Simulation summary

| Compound | System | Method | Remark | Minimum segregation energy over all sites, relative to a substitutional site in bulk Ru (negative if bound) [eV] |
|---|---|---|---|---|
| Sn in hcp Ru at the symmetric tilt grain boundary with boundary plane (11-21) and rotation axis [1-100] | one solute atom per 0.84 nm² | PBEsol | the same calculation in r2SCAN missed its lab check | -0.55 |